{"formula": "wurtzite CdSe, space group P6₃mc (No. 186), doped with Al at 1.39% of the Cd sites (2.4×10^20 cm^-3)", "case": "without spin-orbit coupling, r2SCAN+rVV10 cell size and shape kept as before doping, periodically spaced neutral dopants", "xc": "TASK on r2SCAN geometries", "remark": "not checked against measurements", "shift of the valence band maximum on doping, referenced to the host atomic cores [eV]": -0.027, "unfolded spectral weight of the valence band maximum [%]": 97, "aluminum character of the valence band edge [%]": 0.0, "CBM energy of the doped crystal relative to the pristine CBM, after alignment at the host cores [eV]": -0.043, "conduction-band-edge spectral weight after doping [%]": 99, "Al character at the bottom of the conduction band [%]": 0.6}
{"formula": "Ga-Zn-O in the amorphous phase (Ga:Zn at. ratio 2:1)", "case": "Ga atom (bonded to 4 O; 2.08 Å from the defect) at an O vacancy (charge +2; the missing O was bonded to 3 Ga; nearest metals Ga at 2.1 Å, Ga at 2.1 Å, Ga at 2.6 Å, Ga at 2.8 Å and Zn at 2.9 Å)", "xc": "r²SCAN", "remark": "not checked against measurements; a learned potential made the glass; without the cell's charged background, about 0.2 eV higher per unit of positive charge; with the core hole its sign may differ", "initial-state Ga 1s binding energy relative to the average for gallium in the defect-free film [eV]": 0.39, "ΔEB(Ga 1s, initial state) with respect to the same site in the defect-free cell [eV]": 0.24}